First-principles data

| crystal | case | method | remark | work function [eV] |
|---|---|---|---|---|
| ordered Sb2S0.5SeTe1.5 | bismuth replacing selenium (6-fold site) in a sheet, substituted fraction x = 1/4 | r²SCAN | doubtful | 5.27 |